Computed values

| Formula | Symmetry | Case | Functional | Mean distance from S to 2 Ga neighbours (for the defect's S, 64-site cell, one k-point) [Å] |
|---|---|---|---|---|
| CuAu-I ordered InGaAs2 | P-4m2 | S on As's site next to a vacancy of As, In and Ga in alternate (001) planes (the real alloy is mostly random), charge 0, C1 symmetry | HSE06 at r²SCAN's lattice | 2.421 |